Within PBEsol, Ag2Al3 (No. 139) is found to have a volume per atom of 16.3 Å^3/atom.
Mn6GaGe (No. 123) (-1% (100) biaxial strain) was studied in PET-OMat-S (machine-learned potential), where its volume per atom equals 12.1 Å^3/atom.
Within r2SCAN+rVV10, La5Si2O12 (No. 12) is found to have a volume per atom of 14.2 Å^3/atom.
Within PET-MAD-S 1.6 (machine-learned potential), GaAl4N5 (I4/m) (-4.5% uniaxial strain along [100]) is found to have a volume per atom of 8.3 Å^3/atom.